DFT results

We ran r2SCAN+U on ZnCr2SnO6 (zinc chromium tin oxide) (space group #146) and found that its electrons per atom (filled shells, Zn 3d) is 9.9, its band centre from the valence band top (filled shells, Zn 3d) is -4.83 eV, its electrons per atom (filled shells, Cr 3d) is 4.1, its band centre from the valence band top (filled shells, Cr 3d) is -2.22 eV, its electrons per atom (filled shells, Sn 5s) is 0.7 and its band centre from the valence band top (filled shells, Sn 5s) is -6.96 eV. When the Ce-Ni-Sn compound CeNiSn (space group #62) is calculated with DFT-r2SCAN, the electrons per atom (filled shells, Ce 5d) is 2.4, the band centre from the Fermi level (filled shells, Ce 5d) is -2.23 eV, the electrons per atom (filled shells, Ce 4f) is 1.1, the band centre from the Fermi level (filled shells, Ce 4f) is -0.37 eV, the electrons per atom (filled shells, Ni 3d) is 8.9 and the band centre from the Fermi level (filled shells, Ni 3d) is -1.65 eV. When CaPd2As2 (space group P4/nmm) is calculated with DFT-r2SCAN, the electrons per atom (filled shells, Pd 4d) is 9.3, the band centre from the Fermi level (filled shells, Pd 4d) is -3.51 eV, the electrons per atom (filled shells, As 4s) is 1.7, the band centre from the Fermi level (filled shells, As 4s) is -11.33 eV, the electrons per atom (filled shells, As 4p) is 3.8 and the band centre from the Fermi level (filled shells, As 4p) is -3.73 eV. We ran DFT-r2SCAN on the Pt-Ag compound Pt4Ag3 (space group #8) and found that its electrons per atom (filled shells, Pt 5d) is 9.1, its band centre from the Fermi level (filled shells, Pt 5d) is -2.74 eV, its electrons per atom (filled shells, Ag 4d) is 9.8 and its band centre from the Fermi level (filled shells, Ag 4d) is -4.40 eV. We ran DFT-r2SCAN on FeLa3SiS7 (space group #173) and found that its electrons per atom (filled shells, S 3p) is 4.7 and its band centre from the valence band top (filled shells, S 3p) is -4.07 eV. We ran r2SCAN+rVV10 on In4Sb3Se (space group I-42m) and found that its electrons per atom (filled shells, In 5s) is 1.2, its band centre from the Fermi level (filled shells, In 5s) is -6.66 eV, its electrons per atom (filled shells, In 5p) is 1.7, its electrons per atom (filled shells, Sb 5s) is 1.5, its band centre from the Fermi level (filled shells, Sb 5s) is -10.34 eV and its electrons per atom (filled shells, Sb 5p) is 3.5. We ran DFT-r2SCAN on LaP3O9·3H2O (space group #174) and found that its electrons per atom (filled shells, La 5d) is 1.0, its band centre from the valence band top (filled shells, La 5d) is -3.51 eV, its electrons per atom (filled shells, La 4f) is 0.2, its band centre from the valence band top (filled shells, La 4f) is -2.37 eV, its electrons per atom (filled shells, H 1s) is 0.3 and its band centre from the valence band top (filled shells, H 1s) is -6.13 eV. We ran r2SCAN+rVV10 on CsNaZn2Br6 (cesium sodium zinc bromide) (space group #15) and found that its electrons per atom (filled shells, Cs 5p) is 6.0, its band centre from the valence band top (filled shells, Cs 5p) is -6.53 eV, its electrons per atom (filled shells, Zn 3d) is 10, its band centre from the valence band top (filled shells, Zn 3d) is -5.48 eV, its electrons per atom (filled shells, Br 4p) is 5.7 and its band centre from the valence band top (filled shells, Br 4p) is -1.30 eV. We ran DFT-r2SCAN on CsNpBS4 (space group P21/m) and found that its electrons per atom (filled shells, Cs 5p) is 6.0, its band centre from the valence band top (filled shells, Cs 5p) is -8.07 eV, its electrons per atom (filled shells, Np 6d) is 2.2, its electrons per atom (filled shells, Np 5f) is 3.9, its band centre from the valence band top (filled shells, Np 5f) is -1.04 eV and its electrons per atom (filled shells, B 2p) is 2.3. When Ba6P2I3Br (space group #12) is calculated with r2SCAN+rVV10, the electrons per atom (filled shells, Br 4p) is 5.7 and the band centre from the Fermi level (filled shells, Br 4p) is -6.37 eV. When CsLiCeCl5 (cesium lithium cerium chloride) (space group #15) is calculated with r2SCAN+U, the electrons per atom (filled shells, Cs 5p) is 6.0, the band centre from the valence band top (filled shells, Cs 5p) is -7.58 eV, the electrons per atom (filled shells, Ce 5d) is 1.5, the electrons per atom (filled shells, Ce 4f) is 1.2, the band centre from the valence band top (filled shells, Ce 4f) is -0.18 eV and the electrons per atom (filled shells, Cl 3p) is 5.6. When RbLuNiO3 (rubidium lutetium nickel oxide) (space group #63) is calculated with r2SCAN+U, the electrons per atom (filled shells, Rb 4p) is 6.0, the band centre from the valence band top (filled shells, Rb 4p) is -10.58 eV, the electrons per atom (filled shells, Lu 5d) is 1.3, the band centre from the valence band top (filled shells, Lu 5d) is -3.13 eV, the electrons per atom (filled shells, Lu 4f) is 14 and the band centre from the valence band top (filled shells, Lu 4f) is -2.15 eV.